First-principles data

- Si0.90625Ge0.09375/Si0.53125Ge0.46875 on Si0.5Ge0.5(110): HSE06 + spin-orbit coupling conduction-band offset (Si0.53125Ge0.46875 minus Si0.90625Ge0.09375) 0.236 eV, valence-band offset (Si0.90625Ge0.09375 minus Si0.53125Ge0.46875) -0.215 eV, computed band gap of Si0.90625Ge0.09375 0.977 eV, computed band gap of Si0.53125Ge0.46875 0.998 eV
- In0.1875Al0.625Ga0.1875As0.375P0.625/GaAs0.8125P0.1875 on GaAs(001): HSE06 + spin-orbit coupling conduction-band offset (GaAs0.8125P0.1875 minus In0.1875Al0.625Ga0.1875As0.375P0.625) 0.00432 eV, valence-band offset (In0.1875Al0.625Ga0.1875As0.375P0.625 minus GaAs0.8125P0.1875) -0.532 eV, computed band gap of In0.1875Al0.625Ga0.1875As0.375P0.625 1.99 eV, computed band gap of GaAs0.8125P0.1875 1.46 eV
- MgSSe (Se fraction 0.5)/In0.6875Ga0.3125As0.1875P0.8125 heterojunction grown on GaAs(110): HSE06 + spin-orbit coupling (remark: this method failed a lab check: barrier for electrons) conduction-band offset (In0.6875Ga0.3125As0.1875P0.8125 minus MgS0.5Se0.5) -0.598 eV
- ZnS0.25Se0.75/ZnSe on ZnSe(001): HSE06 + spin-orbit coupling conduction-band offset (ZnSe minus ZnS0.25Se0.75) -0.0261 eV, valence-band offset (ZnS0.25Se0.75 minus ZnSe) -0.0820 eV, computed band gap of ZnS0.25Se0.75 2.43 eV, computed band gap of ZnSe 2.32 eV [measured: the interface of ZnS0.25Se0.75 with ZnSe: conduction band offset 10 meV (in size), valence band offset 170 meV (in size)]
- K0.5Ag0.5Nb0.5Sb0.5O3/KTaO3 heterojunction grown on GdScO3(001): a dielectric-dependent hybrid + spin-orbit coupling (remark: this method failed a lab check: barrier for electrons) conduction-band offset (KTaO3 minus K0.5Ag0.5Nb0.5Sb0.5O3) -0.611 eV
- β-AlGaO3/β-Al1.25Ga0.75O3 on β-Ga2O3(010): a dielectric-dependent hybrid + spin-orbit coupling conduction-band offset (β-Al1.25Ga0.75O3 minus β-AlGaO3) 0.187 eV, computed band gap of β-AlGaO3 6.12 eV, computed band gap of β-Al1.25Ga0.75O3 6.37 eV
- β-Al1.25In0.25Ga0.5O3/β-AlGaO3 heterojunction grown on β-Ga2O3(−201): a dielectric-dependent hybrid + spin-orbit coupling conduction-band offset (β-AlGaO3 minus β-Al1.25In0.25Ga0.5O3) 0.0297 eV, computed band gap of β-Al1.25In0.25Ga0.5O3 5.96 eV, computed band gap of β-AlGaO3 6.05 eV
- InAs/In0.75Al0.0625Ga0.1875As heterojunction grown on InAs(001): HSE06 + spin-orbit coupling conduction-band offset (In0.75Al0.0625Ga0.1875As minus InAs) 0.0873 eV, valence-band offset (InAs minus In0.75Al0.0625Ga0.1875As) -0.0431 eV, computed band gap of InAs 0.300 eV, computed band gap of In0.75Al0.0625Ga0.1875As 0.344 eV
- GaSb/In0.875Al0.125As0.75Sb0.25 heterojunction grown on GaSb(001): HSE06 + spin-orbit coupling conduction-band offset (In0.875Al0.125As0.75Sb0.25 minus GaSb) -0.684 eV, valence-band offset (GaSb minus In0.875Al0.125As0.75Sb0.25) 0.371 eV, computed band gap of GaSb 0.589 eV, computed band gap of In0.875Al0.125As0.75Sb0.25 0.276 eV
- KTa0.5Nb0.5O3/K0.5Na0.5NbO3 heterojunction grown on GdScO3(001): a dielectric-dependent hybrid + spin-orbit coupling (remark: this method failed a lab check: barrier for electrons) conduction-band offset (K0.5Na0.5NbO3 minus KTa0.5Nb0.5O3) -0.199 eV
- β-AlGaO3/β-(Al0.625Ga0.375)2O3 heterojunction grown on β-Al0.5Ga1.5O3(001): a dielectric-dependent hybrid + spin-orbit coupling conduction-band offset (β-(Al0.625Ga0.375)2O3 minus β-AlGaO3) 0.203 eV, computed band gap of β-AlGaO3 6.19 eV, computed band gap of β-(Al0.625Ga0.375)2O3 6.49 eV
- Al0.375Ga0.625As0.625Sb0.375/In0.125Ga0.875As0.625Sb0.375 heterojunction grown on InP(001): HSE06 + spin-orbit coupling conduction-band offset (In0.125Ga0.875As0.625Sb0.375 minus Al0.375Ga0.625As0.625Sb0.375) -0.430 eV, valence-band offset (Al0.375Ga0.625As0.625Sb0.375 minus In0.125Ga0.875As0.625Sb0.375) -0.195 eV, computed band gap of Al0.375Ga0.625As0.625Sb0.375 1.22 eV, computed band gap of In0.125Ga0.875As0.625Sb0.375 0.596 eV
- ZnCdSe (Zn fraction 0.375)/Hg0.1875Zn0.5625Cd0.125Mg0.125Se heterojunction grown on InP(001): HSE06 + spin-orbit coupling conduction-band offset (Hg0.1875Zn0.5625Cd0.125Mg0.125Se minus Zn0.375Cd0.625Se) 0.00867 eV, valence-band offset (Zn0.375Cd0.625Se minus Hg0.1875Zn0.5625Cd0.125Mg0.125Se) -0.0382 eV, computed band gap of Zn0.375Cd0.625Se 1.62 eV, computed band gap of Hg0.1875Zn0.5625Cd0.125Mg0.125Se 1.59 eV
- GaAsP (P fraction 0.4375)/InGaP (In fraction 0.5625) heterojunction grown on GaAs(001): HSE06 + spin-orbit coupling conduction-band offset (In0.5625Ga0.4375P minus GaAs0.5625P0.4375) -0.140 eV, valence-band offset (GaAs0.5625P0.4375 minus In0.5625Ga0.4375P) 0.303 eV, computed band gap of GaAs0.5625P0.4375 1.67 eV, computed band gap of In0.5625Ga0.4375P 1.84 eV
- β-Ga2O3/β-AlGaO3 heterojunction grown on β-Al0.75Ga1.25O3(010): a dielectric-dependent hybrid + spin-orbit coupling conduction-band offset (β-AlGaO3 minus β-Ga2O3) 1.13 eV, computed band gap of β-Ga2O3 5.20 eV, computed band gap of β-AlGaO3 6.34 eV
- SiGe (Ge fraction 0.4375)/Ge heterojunction grown on Si0.25Ge0.75(001): HSE06 + spin-orbit coupling conduction-band offset (Ge minus Si0.5625Ge0.4375) 0.352 eV, valence-band offset (Si0.5625Ge0.4375 minus Ge) -0.447 eV, computed band gap of Si0.5625Ge0.4375 0.798 eV, computed band gap of Ge 0.704 eV
- AlP/GaP heterojunction grown on AlAs0.36P0.64(001): HSE06 + spin-orbit coupling conduction-band offset (GaP minus AlP) 0.454 eV, valence-band offset (AlP minus GaP) -0.634 eV, computed band gap of AlP 2.11 eV, computed band gap of GaP 1.93 eV [measured: the interface of AlP with GaP (zincblende): valence band offset 0.55 eV (GaP's edge is the higher)]
- In0.3125Al0.6875As0.6875Sb0.3125/InPSb (Sb fraction 0.1875) heterojunction grown on InAs(110): HSE06 + spin-orbit coupling conduction-band offset (InP0.8125Sb0.1875 minus In0.3125Al0.6875As0.6875Sb0.3125) -0.543 eV, valence-band offset (In0.3125Al0.6875As0.6875Sb0.3125 minus InP0.8125Sb0.1875) 0.0953 eV, computed band gap of In0.3125Al0.6875As0.6875Sb0.3125 1.07 eV, computed band gap of InP0.8125Sb0.1875 0.623 eV
- GaSb/InAs heterojunction grown on GaSb(110): HSE06 + spin-orbit coupling conduction-band offset (InAs minus GaSb) -0.931 eV, valence-band offset (GaSb minus InAs) 0.591 eV, computed band gap of GaSb 0.593 eV, computed band gap of InAs 0.253 eV [measured: the interface of GaSb with InAs: valence band offset 0.51 eV (GaSb's edge is the higher); the interface of InAs with GaSb: conduction band offset 0.88 eV (GaSb's edge is the higher, 300 K)]
- AgNbO3/LaScO3 heterojunction grown on PbHf0.75Ge0.25O3(001): a dielectric-dependent hybrid + spin-orbit coupling (remark: this method failed a lab check: barrier for electrons) conduction-band offset (LaScO3 minus AgNbO3) 3.08 eV
- SiGe (Ge fraction 0.5625)/SiGe (Ge fraction 0.09375) heterojunction grown on Si0.90625Ge0.09375(001): HSE06 + spin-orbit coupling conduction-band offset (Si0.90625Ge0.09375 minus Si0.4375Ge0.5625) -0.183 eV, valence-band offset (Si0.4375Ge0.5625 minus Si0.90625Ge0.09375) 0.484 eV, computed band gap of Si0.4375Ge0.5625 0.778 eV, computed band gap of Si0.90625Ge0.09375 1.08 eV
- ZnSeTe (Te fraction 0.3125)/InGaP (In fraction 0.75) heterojunction grown on Hg0.5Mg0.5S(110): HSE06 + spin-orbit coupling (remark: this method failed a lab check: barrier for electrons) conduction-band offset (In0.75Ga0.25P minus ZnSe0.6875Te0.3125) -0.286 eV
- InAsP (P fraction 0.25)/InGaAs (In fraction 0.75) heterojunction grown on In0.6875Ga0.3125As(001): HSE06 + spin-orbit coupling conduction-band offset (In0.75Ga0.25As minus InAs0.75P0.25) -0.0858 eV, valence-band offset (InAs0.75P0.25 minus In0.75Ga0.25As) -0.0443 eV, computed band gap of InAs0.75P0.25 0.561 eV, computed band gap of In0.75Ga0.25As 0.431 eV
- Al0.1875Ga0.8125N/In0.125Al0.625Ga0.25N on Al0.1875Ga0.8125N(10−10): HSE06 + spin-orbit coupling conduction-band offset (In0.125Al0.625Ga0.25N minus Al0.1875Ga0.8125N) 0.0795 eV, computed band gap of Al0.1875Ga0.8125N 3.62 eV, computed band gap of In0.125Al0.625Ga0.25N 3.80 eV
- Zn0.125Cd0.875S0.8125Se0.1875/Zn0.3125Cd0.6875S0.5625Se0.375Te0.0625 on Zn0.25Cd0.75Se(001): HSE06 + spin-orbit coupling conduction-band offset (Zn0.3125Cd0.6875S0.5625Se0.375Te0.0625 minus Zn0.125Cd0.875S0.8125Se0.1875) 0.0943 eV, valence-band offset (Zn0.125Cd0.875S0.8125Se0.1875 minus Zn0.3125Cd0.6875S0.5625Se0.375Te0.0625) -0.272 eV, computed band gap of Zn0.125Cd0.875S0.8125Se0.1875 1.88 eV, computed band gap of Zn0.3125Cd0.6875S0.5625Se0.375Te0.0625 1.70 eV
- GaAs/AlAs heterojunction grown on AlAs(110): HSE06 + spin-orbit coupling conduction-band offset (AlAs minus GaAs) 0.126 eV, valence-band offset (GaAs minus AlAs) 0.600 eV, computed band gap of GaAs 1.27 eV, computed band gap of AlAs 1.99 eV [measured: the interface of GaAs with AlAs: conduction band offset 0.29 eV (AlAs's edge is the higher, 300 K), valence band offset 0.46 eV (in size, photoemission)]
- In0.0625Al0.9375As0.3125Sb0.6875/InAs heterojunction grown on InAs(001): HSE06 + spin-orbit coupling conduction-band offset (InAs minus In0.0625Al0.9375As0.3125Sb0.6875) -1.28 eV, valence-band offset (In0.0625Al0.9375As0.3125Sb0.6875 minus InAs) 0.132 eV, computed band gap of In0.0625Al0.9375As0.3125Sb0.6875 1.44 eV, computed band gap of InAs 0.300 eV
- InAs/In0.625Ga0.375As on In0.81Al0.19As(001): HSE06 + spin-orbit coupling conduction-band offset (In0.625Ga0.375As minus InAs) 0.0604 eV, valence-band offset (InAs minus In0.625Ga0.375As) 0.00155 eV, computed band gap of InAs 0.313 eV, computed band gap of In0.625Ga0.375As 0.375 eV
- Zn0.1875Cd0.125Mg0.6875S/Zn0.1875Mg0.8125S0.5625Se0.4375 heterojunction grown on MgS0.875Se0.125(001): HSE06 + spin-orbit coupling conduction-band offset (Zn0.1875Mg0.8125S0.5625Se0.4375 minus Zn0.1875Cd0.125Mg0.6875S) 0.131 eV, valence-band offset (Zn0.1875Cd0.125Mg0.6875S minus Zn0.1875Mg0.8125S0.5625Se0.4375) -0.279 eV, computed band gap of Zn0.1875Cd0.125Mg0.6875S 3.76 eV, computed band gap of Zn0.1875Mg0.8125S0.5625Se0.4375 3.62 eV
- InAlSb (In fraction 0.875)/InAlSb (In fraction 0.625) heterojunction grown on InSb(001): HSE06 + spin-orbit coupling conduction-band offset (In0.625Al0.375Sb minus In0.875Al0.125Sb) 0.250 eV, valence-band offset (In0.875Al0.125Sb minus In0.625Al0.375Sb) 0.0447 eV, computed band gap of In0.875Al0.125Sb 0.234 eV, computed band gap of In0.625Al0.375Sb 0.528 eV
- AlP/GaP heterojunction grown on Al0.125Ga0.875P(110): HSE06 + spin-orbit coupling conduction-band offset (GaP minus AlP) 0.605 eV, valence-band offset (AlP minus GaP) -0.588 eV, computed band gap of AlP 2.20 eV, computed band gap of GaP 2.22 eV [measured: the interface of AlP with GaP (zincblende): valence band offset 0.55 eV (GaP's edge is the higher)]
- Ge/GaAs0.25P0.625Sb0.125 heterojunction grown on Ge(110): HSE06 + spin-orbit coupling (remark: this method failed a lab check: barrier for electrons) conduction-band offset (GaAs0.25P0.625Sb0.125 minus Ge) 0.247 eV